Ba3Mg3Sn8 (Immm); DFT-r2SCAN; imaginary part of the interband dielectric function at 3 eV 15; imaginary part of the interband dielectric function at 5 eV 5.4
Fe2CoZnN (P4/mmm); DFT-r2SCAN; imaginary part of the interband dielectric function at 3 eV 12; imaginary part of the interband dielectric function at 5 eV 7.7
CaAsO3 (Cmcm); DFT-r2SCAN; imaginary part of the interband dielectric function at 0.5 eV 0.28; imaginary part of the interband dielectric function at 0.75 eV 0.00; imaginary part of the interband dielectric function at 1 eV 0.00; imaginary part of the interband dielectric function at 1.25 eV 0.00; imaginary part of the interband dielectric function at 1.5 eV 0.00; imaginary part of the interband dielectric function at 2 eV 0.00
CaMgRh4 (F-43m); DFT-r2SCAN; imaginary part of the interband dielectric function at 0.5 eV 67; imaginary part of the interband dielectric function at 0.75 eV 51; imaginary part of the interband dielectric function at 1 eV 56; imaginary part of the interband dielectric function at 1.25 eV 64; imaginary part of the interband dielectric function at 1.5 eV 49; imaginary part of the interband dielectric function at 2 eV 18
Ni6BAs2 (P-62m); DFT-r2SCAN; imaginary part of the interband dielectric function at 3 eV 14; imaginary part of the interband dielectric function at 5 eV 8.1
Mg4AuSn3 (P4/mmm); DFT-r2SCAN; imaginary part of the interband dielectric function at 0.5 eV 45; imaginary part of the interband dielectric function at 0.75 eV 34; imaginary part of the interband dielectric function at 1 eV 28; imaginary part of the interband dielectric function at 1.25 eV 30; imaginary part of the interband dielectric function at 1.5 eV 22; imaginary part of the interband dielectric function at 2 eV 14
La₄SbPSe₂ (P2/m, #10); r2SCAN+rVV10; imaginary part of the interband dielectric function at 0.5 eV 10; imaginary part of the interband dielectric function at 0.75 eV 4.8; imaginary part of the interband dielectric function at 1 eV 2.1; imaginary part of the interband dielectric function at 1.25 eV 1.1; imaginary part of the interband dielectric function at 1.5 eV 0.75; imaginary part of the interband dielectric function at 2 eV 2.9
Ba₂PdAuBi₂ (P6̄m2, #187); r2SCAN+rVV10; imaginary part of the interband dielectric function at 0.5 eV 0.87; imaginary part of the interband dielectric function at 0.75 eV 12; imaginary part of the interband dielectric function at 1 eV 16; imaginary part of the interband dielectric function at 1.25 eV 9.1; imaginary part of the interband dielectric function at 1.5 eV 10; imaginary part of the interband dielectric function at 2 eV 13
CaLaMg2 (P4/mmm); DFT-r2SCAN; imaginary part of the interband dielectric function at 0.5 eV 57; imaginary part of the interband dielectric function at 0.75 eV 39; imaginary part of the interband dielectric function at 1 eV 29; imaginary part of the interband dielectric function at 1.25 eV 23; imaginary part of the interband dielectric function at 1.5 eV 21; imaginary part of the interband dielectric function at 2 eV 14
W₄B₃ (C2/m, #12); DFT-r2SCAN; imaginary part of the interband dielectric function at 0.5 eV 80; imaginary part of the interband dielectric function at 0.75 eV 50; imaginary part of the interband dielectric function at 1 eV 44; imaginary part of the interband dielectric function at 1.25 eV 32; imaginary part of the interband dielectric function at 1.5 eV 24; imaginary part of the interband dielectric function at 2 eV 16
Sc₃HfZr₄ (Pmm2, #25); DFT-r2SCAN; imaginary part of the interband dielectric function at 0.5 eV 62; imaginary part of the interband dielectric function at 0.75 eV 38; imaginary part of the interband dielectric function at 1 eV 28; imaginary part of the interband dielectric function at 1.25 eV 23; imaginary part of the interband dielectric function at 1.5 eV 24; imaginary part of the interband dielectric function at 2 eV 23
AcPd₄H₆ (P1, #1); DFT-r2SCAN; imaginary part of the interband dielectric function at 0.5 eV 4.9; imaginary part of the interband dielectric function at 0.75 eV 13; imaginary part of the interband dielectric function at 1 eV 19; imaginary part of the interband dielectric function at 1.25 eV 16; imaginary part of the interband dielectric function at 1.5 eV 12; imaginary part of the interband dielectric function at 2 eV 10
Ca₂Au₃Ga₂ (Cmcm, #63); DFT-r2SCAN; imaginary part of the interband dielectric function at 3 eV 9.9; imaginary part of the interband dielectric function at 5 eV 4.9
Nb₄MoRh₅ (Pmmm, #47); DFT-r2SCAN; imaginary part of the interband dielectric function at 3 eV 20; imaginary part of the interband dielectric function at 5 eV 14
ScTaFe₄ (F4̄3m, #216); DFT-r2SCAN; imaginary part of the interband dielectric function at 3 eV 16; imaginary part of the interband dielectric function at 5 eV 9.1
AuSn2Bi (Cmcm); r2SCAN+rVV10; imaginary part of the interband dielectric function at 3 eV 9.8; imaginary part of the interband dielectric function at 5 eV 4.2
BaSrPdSi₃ (Fmmm, #69); DFT-r2SCAN; imaginary part of the interband dielectric function at 0.5 eV 36; imaginary part of the interband dielectric function at 0.75 eV 21; imaginary part of the interband dielectric function at 1 eV 19; imaginary part of the interband dielectric function at 1.25 eV 14; imaginary part of the interband dielectric function at 1.5 eV 15; imaginary part of the interband dielectric function at 2 eV 7.1
W2Ir3B5 (Imm2); DFT-r2SCAN; imaginary part of the interband dielectric function at 0.5 eV 43; imaginary part of the interband dielectric function at 0.75 eV 40; imaginary part of the interband dielectric function at 1 eV 31; imaginary part of the interband dielectric function at 1.25 eV 27; imaginary part of the interband dielectric function at 1.5 eV 31; imaginary part of the interband dielectric function at 2 eV 22
CaIr₂Si₂ (I4/mmm, #139); DFT-r2SCAN; imaginary part of the interband dielectric function at 3 eV 7.3; imaginary part of the interband dielectric function at 5 eV 7.2
BaSn₂Sb₂ (R3̄m, #166); r2SCAN+rVV10; imaginary part of the interband dielectric function at 0.5 eV 2.1; imaginary part of the interband dielectric function at 0.75 eV 2.3; imaginary part of the interband dielectric function at 1 eV 3.4; imaginary part of the interband dielectric function at 1.25 eV 5.2; imaginary part of the interband dielectric function at 1.5 eV 5.9; imaginary part of the interband dielectric function at 2 eV 13
Mn₆AlSi (P4/mmm, #123); DFT-r2SCAN; imaginary part of the interband dielectric function at 3 eV 15; imaginary part of the interband dielectric function at 5 eV 8.6
CaNi₂Sb₂ (C2/m, #12); DFT-r2SCAN; imaginary part of the interband dielectric function at 3 eV 11; imaginary part of the interband dielectric function at 5 eV 7.0
Ce2Sc2Si2C (I4/mmm); DFT-r2SCAN; imaginary part of the interband dielectric function at 3 eV 11; imaginary part of the interband dielectric function at 5 eV 7.3
Cu₃Zn₂Al₈ (Cmmm, #65); DFT-r2SCAN; imaginary part of the interband dielectric function at 3 eV 21; imaginary part of the interband dielectric function at 5 eV 4.3
SrCo₃Si₇ (R3̄c, #167); DFT-r2SCAN; imaginary part of the interband dielectric function at 0.5 eV 18; imaginary part of the interband dielectric function at 0.75 eV 17; imaginary part of the interband dielectric function at 1 eV 15; imaginary part of the interband dielectric function at 1.25 eV 23; imaginary part of the interband dielectric function at 1.5 eV 22; imaginary part of the interband dielectric function at 2 eV 21
Sc₆RuCu₅ (Cmmm, #65); DFT-r2SCAN; imaginary part of the interband dielectric function at 0.5 eV 73; imaginary part of the interband dielectric function at 0.75 eV 28; imaginary part of the interband dielectric function at 1 eV 13; imaginary part of the interband dielectric function at 1.25 eV 8.3; imaginary part of the interband dielectric function at 1.5 eV 6.6; imaginary part of the interband dielectric function at 2 eV 11
ordered LaSn₂.₅Ge₀.₅ (I4mm, #107); DFT-r2SCAN; imaginary part of the interband dielectric function at 3 eV 14; imaginary part of the interband dielectric function at 5 eV 6.3
NiCu₄Zn₃ (Immm, #71); DFT-r2SCAN; imaginary part of the interband dielectric function at 0.5 eV 81; imaginary part of the interband dielectric function at 0.75 eV 39; imaginary part of the interband dielectric function at 1 eV 29; imaginary part of the interband dielectric function at 1.25 eV 21; imaginary part of the interband dielectric function at 1.5 eV 14; imaginary part of the interband dielectric function at 2 eV 12
CuIn₃ (Pnma, #62); DFT-r2SCAN; imaginary part of the interband dielectric function at 0.5 eV 201; imaginary part of the interband dielectric function at 0.75 eV 124; imaginary part of the interband dielectric function at 1 eV 87; imaginary part of the interband dielectric function at 1.25 eV 57; imaginary part of the interband dielectric function at 1.5 eV 40; imaginary part of the interband dielectric function at 2 eV 18
elemental gadolinium (Cmme, #67); DFT-r2SCAN; imaginary part of the interband dielectric function at 3 eV 8.0; imaginary part of the interband dielectric function at 5 eV 5.0
ScGaAl₆ (Cmmm, #65); DFT-r2SCAN; imaginary part of the interband dielectric function at 0.5 eV 116; imaginary part of the interband dielectric function at 0.75 eV 76; imaginary part of the interband dielectric function at 1 eV 58; imaginary part of the interband dielectric function at 1.25 eV 57; imaginary part of the interband dielectric function at 1.5 eV 52; imaginary part of the interband dielectric function at 2 eV 42
Pt2ZnAl2 (P4/mbm); DFT-r2SCAN; imaginary part of the interband dielectric function at 3 eV 11; imaginary part of the interband dielectric function at 5 eV 5.8